Calculations on Mo<sub>3</sub>Ca<sub>2</sub>O<sub>8</sub> [P-1, No. 2] with r²SCAN+U yield a volume magnetization μ<sub>0M</sub> of 0.13 T.
Calculations on Cr<sub>3</sub>MnTe<sub>8</sub> [R-3m, No. 166] with r²SCAN+rVV10 yield a volume magnetization μ<sub>0M</sub> of 0.39 T and a Fermi-level spin polarization of 27 %.